Computed values

Formula, System, Method, Remark, Result
Co/Si-terminated CoSi2(110) with adsorbed CH3CH2NHCH3, -, r2SCAN+rVV10//rev-vdW-DF2, the same calculation in rev-vdW-DF2 missed its lab check, "adsorption energy (negative if bound) -1.36 eV; formation energy (against CH4(g), NH3(g) and H2(g)) 1.37 eV"
"adsorbed Al(CH3)3 on RhAl(110) (mixed Al/Rh termination, CH2CHCH2 precoverage 3.0 nm⁻²)", A = 1.01 nm², r2SCAN+rVV10//rev-vdW-DF2, the same calculation in rev-vdW-DF2 missed its lab check on clean surfaces, adsorption energy (negative if bound) -1.45 eV; change in adsorption energy from the clean surface (positive if weaker) 0.22 eV
"SiH2Cl2* on CO-precovered Ni-terminated δ-Ni2Si(100) (cell axes ordered b < a < c, 5.7 CO per nm²)", A = 1.05 nm², optB88-vdW//rev-vdW-DF2, "the same calculation in rev-vdW-DF2 missed its lab check on clean surfaces; the layer rearranges into a higher form than its reference, and a lower one may exist; an adsorbed state may be short-lived", adsorption energy (negative if bound) -1.26 eV
SiH(NMe2)3 adsorbed on bare In0.5Ga0.5As(110), associative (non-dissociative) adsorption at 0.69 nm⁻², HSE06-D3//r2SCAN+rVV10, the same calculation in r2SCAN+rVV10 missed its lab check; the alloy is an ordered stand-in, adsorption energy (negative if bound) -1.22 eV
AlH2(dmap) adsorbed on Al-terminated NiAl(100), dmap: 1-dimethylamino-2-propoxide, r2SCAN+rVV10//rev-vdW-DF2, the same calculation in rev-vdW-DF2 missed its lab check, "adsorption energy (negative if bound) -3.67 eV; formation energy (against Al(s), CH4(g), H2O(g), NH3(g) and H2(g)) 0.63 eV"
O3 on the clean TiO2-terminated tetragonal SrTiO3(001) surface, associative (non-dissociative) adsorption at 0.83 nm⁻², r2SCAN+rVV10, "the gap nearly closes, so it's sensitive to the cell and method; the real surface's reconstruction is left out", adsorption energy (negative if bound) -1.20 eV
MgCp2 adsorbed on bare GaN(10-10), associative (non-dissociative) adsorption at 1.01 nm⁻², HSE06-D3//r2SCAN+rVV10, "not checked against measurements; partly dissociated, with a bond stretched by over 18%", adsorption energy (negative if bound) -3.34 eV
N2O on MeCp-covered Ir(111) (MeCp coverage 1.9 nm⁻²), A = 1.61 nm², rev-vdW-DF2, this method missed its lab check on clean surfaces, adsorption energy (negative if bound) -0.85 eV
RuO4 adsorbed on bare wurtzite-phase ZnO(10-10), associative (non-dissociative) adsorption at 0.75 nm⁻², HSE06-D3//r2SCAN+rVV10, "not checked against measurements; the gap nearly closes, so it's sensitive to the cell and method", adsorption energy (negative if bound) -0.82 eV
adsorbed O2 on a bare monoclinic ZrO2 (001) surface, associative (non-dissociative) adsorption at 0.93 nm⁻², RPBE-D3//r2SCAN+rVV10, "not checked against measurements; the surface is metastable, as it has a lower form", adsorption energy (negative if bound) -0.03 eV
MoCl4 adsorbed on Si-terminated Mo3Si(110) precovered with 5.9 I per nm², 1.35 nm² cell, optB88-vdW//rev-vdW-DF2, the same calculation in rev-vdW-DF2 missed its lab check on clean surfaces, adsorption energy (negative if bound) -0.51 eV
N2H4 adsorbed on Ru(10-15) precovered with 1.2 dmpd per nm², "1.69 nm² cell, dmpd: 2,4-dimethylpentadienyl", RPBE//rev-vdW-DF2, the same calculation in rev-vdW-DF2 missed its lab check on clean surfaces, adsorption energy (negative if bound) -0.82 eV
Al(CH3CH(CH2)CH3)3 adsorbed on Al-terminated RuAl(100) precovered with 1.2 chd per nm², "1.61 nm² cell, chd: 1,3-cyclohexadiene", optB88-vdW//rev-vdW-DF2, the same calculation in rev-vdW-DF2 missed its lab check on clean surfaces, adsorption energy (negative if bound) -1.33 eV
"MoF6 on Ge(100)-(2×1) where every dimer carries one OH on one atom and one H on the other, the OH always on the same side of the row", associative (non-dissociative) adsorption at 0.78 nm⁻², rev-vdW-DF2//r2SCAN+rVV10, "not checked against measurements; the gap nearly closes, so it's sensitive to the cell and method", adsorption energy (negative if bound) -0.73 eV
N2O adsorbed on Rh(111) precovered with 3.0 PF3 per nm², 1.01 nm² cell, RPBE//rev-vdW-DF2, the same calculation in rev-vdW-DF2 missed its lab check on clean surfaces, adsorption energy (negative if bound) -0.01 eV; change in adsorption energy from the clean surface (positive if weaker) -0.24 eV
ZrF4 adsorbed on Al-terminated D023-ZrAl3(110), -, r2SCAN+rVV10//rev-vdW-DF2, the same calculation in rev-vdW-DF2 missed its lab check, "adsorption energy (negative if bound) -2.58 eV; formation energy (against Zr(s), HF(g) and H2(g)) -9.19 eV"
MoBr3 on the Si-terminated (110) surface of Mo5Si3, -, rev-vdW-DF2, this method missed its lab check, "adsorption energy (negative if bound) -5.29 eV; formation energy (against Mo(s), HBr(g) and H2(g)) -4.41 eV"
SiH3N(CH3)2 on Ru/Si-terminated CsCl-type RuSi(110) precovered with 12.3 O atoms per square nanometre, A = 0.97 nm², rev-vdW-DF2, this method missed its lab check on clean surfaces; the surface itself rearranges; the layer rearranges into a lower form than its reference; an adsorbed state may be short-lived; it may split as it lands; the search may have missed a lower arrangement of the layer; may include a further rebuilding of the surface, adsorption energy (negative if bound) -0.45 eV
NF3 on the (0001) surface of θ-TaN with a full NH layer in the positions of the next N, associative (non-dissociative) adsorption at 1.12 nm⁻², rev-vdW-DF2, "not checked against measurements; an idealized termination; at best metastable, as a reacted form is lower in r2SCAN+rVV10", adsorption energy (negative if bound) -0.14 eV
NF3 adsorbed on bare InP(110), "coverage 0.68 per nm², intact", rev-vdW-DF2//r2SCAN+rVV10, "the same calculation in r2SCAN+rVV10 missed its lab check; at best metastable, as a reacted form is lower in r2SCAN+rVV10", adsorption energy (negative if bound) -0.16 eV
Pt(MeCp)Me3 adsorbed on amorphous HfO2 with 6.7 F per nm², associative (non-dissociative) adsorption at 0.84 nm⁻², ωB97M-V//r2SCAN+rVV10, "not checked against measurements; one small patch, and a learned potential made the glass; the surface is metastable, as it has a lower form", adsorption energy (negative if bound) -1.25 eV
HSi(NMe2)3 on the clean Cu(100) surface, associative (non-dissociative) adsorption at 0.99 nm⁻², r2SCAN+rVV10, this method missed its lab check, adsorption energy (negative if bound) -1.40 eV
Sc(Me-amd)3 adsorbed on Sc/Si-terminated ScSi(010) (axes c < a < b), "Me-amd: N,N'-dimethylacetamidinate", RPBE//rev-vdW-DF2, the same calculation in rev-vdW-DF2 missed its lab check, "adsorption energy (negative if bound) -0.87 eV; formation energy (against Sc(s), CH4(g), NH3(g) and H2(g)) 12.06 eV"
C2H4 on the (101) face of fluorinated anatase TiO2 with 5.2 terminal F and 5.2 bridging F per nm², associative (non-dissociative) adsorption at 0.86 nm⁻², HSE06-D3//r2SCAN+rVV10, not checked against measurements, adsorption energy (negative if bound) -0.27 eV